Simulation summary

Si dangling-bond site (backing atoms Si, Si, O) with incorporated fluorine in the vicinity of the interface of HfO<sub>2</sub> with (001)-oriented Si, interface 1 (HfO<sub>2</sub> on the upper Si(001) face), 0.5 Å into the Si
functional: r2SCAN
remark: one site in one model; the site was built around H, so may be tight; a lower structure may be missing; not checked against measurements
binding energy (positive = bound) relative to interstitial F located 7.9 Å into the Si, with the Fermi level at the Si valence band maximum: 3.05 eV
E<sub>b</sub> (relative to F_i at 7.9 Å depth in Si, E<sub>F</sub> = E<sub>V</sub> + E<sub>g</sub>/2 of Si, positive if bound): 3.43 eV
binding energy E<sub>B</sub> in the n-type limit (E<sub>F</sub> at the Si CBM, reference: F interstitial 7.9 Å into the Si, positive means bound): 3.54 eV